First-principles data

interstitial Ba in amorphous SiO2, charge +2, mean over cells' lowest sites by DFT-r2SCAN (remark: this method missed its lab check; a learned potential made the glass) → nearest-neighbor distance of Ba 2.73 Å